DFT results

With PBEsol, we obtain for BaCu2Se2 (#139) (-1% isotropic strain within the (001) plane) (remark: doubtful: the gap is so narrow that the bands may be inverted) a hole effective mass mh* harmonically averaged over directions of 0.195 m₀.
With PBE, we obtain for Na2HgSe2 (#139) (remark: doubtful) a hole effective mass mh* harmonically averaged over directions of 0.978 m₀.
With PBEsol, we obtain for AlBNP (#156) (uniaxial [11-20] strain of -0.5%) a hole effective mass mh* harmonically averaged over directions of 0.393 m₀, a Hill-averaged shear modulus GH of 115.5 GPa, a modulus of elasticity (Hill average) of 283.5 GPa, an energy relative to the unstrained structure of 0.315 meV atom⁻¹ and a σ_uniaxial (tensile > 0) of -1.738 GPa.
Calculations on defect chalcopyrite mercury gallium telluride with r2SCAN+D3(BJ) yield a hole effective mass mh* harmonically averaged over directions of 0.214 m₀.